{"formula": "NbCoIrGa", "sg": "I-4m2", "xc": "r2SCAN", "resistivity times mean free path along worst axis [×10⁻¹⁶ Ω m²]": 70.6}
{"formula": "Zr5Co4", "sg": "C2/m", "xc": "r2SCAN", "resistivity times mean free path along worst axis [×10⁻¹⁶ Ω m²]": 22.0}